Calculated properties

According to r²SCAN, Al1 Co4 Fe2 Pd1 Pt8 (space group P4/mmm, #123) (remark: the magnetic order is undecided) has a net magnetization of 1.08 Bohr magnetons per atom.
According to r²SCAN, Mn1 Sb1 Ta1 (space group P4/nmm, #129) has a net magnetization of 0.00 Bohr magnetons per atom.